Computed values

Formula; Space group; Method; Result; measured
T1-phase sodium niobate; -; DFT-PBEsol; "density 4.624 g/cm^3; average distance from each atom to its closest neighbor 2.074 angstrom; lattice parameter a 7.721 angstrom; lattice constant b 7.806 angstrom; length of lattice vector c 7.812 angstrom; Nb-site bond length averaged over the 6 nearest neighbours 1.978 angstrom"; NaNbO3 (orthorhombic, Pbcm): density 4.55 g/cm³
HgCoS2; R-3m; DFT-PBEsol; "density 7.574 g/cm^3; average distance from each atom to its closest neighbor 2.308 angstrom; lattice parameter a 3.340 angstrom; length of lattice vector c 22.04 angstrom"; -